compound & symmetry & case & theory & mean specific surface energy [J/m2] & azimuthally averaged mean surface stress (tensile > 0) [N/m] \\
\hline
Zr$_{8}$C$_{5}$N$_{3}$(01$\bar{1}$2) surface & R$\bar{3}$m & outermost layer Zr$_{4}$C$_{3}$N, subsurface Zr$_{4}$C$_{2}$N$_{2}$ and, on the other side, outermost layer Zr$_{4}$C$_{2}$N$_{2}$, subsurface Zr$_{4}$C$_{3}$N & r²SCAN & 1.64 & 2.7 \\
BiTa$_{7}$O$_{19}$(10$\bar{1}$3) surface & P$\bar{6}$c2 & outermost layer TaO, subsurface TaO$_{3}$ and Ta$_{2}$O$_{2}$ and, on the other side, outermost layer TaO$_{3}$, subsurface Ta & r²SCAN & 1.46 & 0.8 \\